formula; symmetry; case; method; work function [eV]
CrMoW; P4/nmm; (100) surface, t_film = 7.6 Å; HSE; 3.89
Pd₂ZrMg; Fm3̄m; (110) surface, t_film = 4.6 Å; mBEEF; 3.88